r2SCAN meta-GGA run on monoclinic La2O2(O2) in C2/m, (201) face, O-terminated, with La beneath, from the bulk band edges finished: ionisation energy = 4.94 eV
HSE06 hybrid DFT run on Ca2CrVO7 in Cm, (20-1) surface, ending in 2 O over O, from the bulk band edges finished: ionisation energy = 6.88 eV
HSE06 hybrid DFT run on monoclinic Cu2HgSiSe3S in Cm, (11-1) face, terminated by half a layer of Hg, with Se beneath, from the bulk band edges finished: ionisation energy = 5.34 eV
HSE06 hybrid DFT run on CoAl4B2O10 in P21/c, (001) surface, ending in O over O and Al, from the bulk band edges finished: ionisation energy = 8.48 eV
r²SCAN+rVV10 run on Ba2YInS5 in Cmc21, (010) surface, ending in S over InS, from the bulk band edges finished: ionisation energy = 6.34 eV
HSE06 hybrid DFT run on tetragonal rubidium uranate in I4/mmm, (001) face, Rb-terminated, with O beneath, from the bulk band edges finished: ionisation energy = 4.54 eV
r²SCAN+rVV10 run on alpha-molybdenum trioxide, (100) face, O-terminated, with Mo beneath, from the bulk band edges finished: ionisation energy = 8.87 eV; vs experiment: MoO3 (Pnma): ionisation energy 9.5 eV
r²SCAN+rVV10 run on cubic Tl3NbSe4 in I-43m, (100) face, terminated by 2 Se, with Tl3Nb beneath, from the bulk band edges finished: ionisation energy = 6.27 eV
HSE06 hybrid DFT run on monoclinic AgCuZrTe3 in C2/m, (40-1) face, Te-terminated, with Cu and Te beneath, from the bulk band edges finished: ionisation energy = 5.06 eV
r2SCAN meta-GGA run on ZnBeS2 in Pna21, (010) surface, ending in S over ZnBe, from the bulk band edges finished: ionisation energy = 6.45 eV
r²SCAN+rVV10 run on orthorhombic Sr5As4 in Cmce, (110) face, terminated by half a layer of Sr, with Sr and As beneath, from the bulk band edges finished: ionisation energy = 2.90 eV
HSE06 hybrid DFT run on hexagonal iron(III) iodate in P63, (10-10) face, O-terminated, with O, I and O beneath, from the bulk band edges finished: ionisation energy = 9.21 eV
HSE06 hybrid DFT run on tetragonal Hg2CdZnS4 in I-42m, (110) face, S-terminated, with 2 Hg beneath, from the bulk band edges finished: ionisation energy = 6.53 eV
r2SCAN meta-GGA run on rhombohedral La3RhO6 in R-3, (21-34) face, La3RhO6-terminated, with La3RhO6 beneath, from the bulk band edges finished: ionisation energy = 3.26 eV
HSE06 hybrid DFT run on rhombohedral copper hydrogen phosphate in R-3, (02-21) face, terminated by O (out of CuO), with H, 3 O, P, Cu (out of CuO), O, O, HPO, CuO, Cu, HPO, O, 2 O, 2 O, O, HPO, Cu, CuO, HPO, O, O and CuO beneath, from the bulk band edges finished: ionisation energy = 8.75 eV
r²SCAN+rVV10 run on tetragonal BaSr3S4 in P4/mmm, (001) face, BaS-terminated, with SrS beneath, from the bulk band edges finished: ionisation energy = 4.21 eV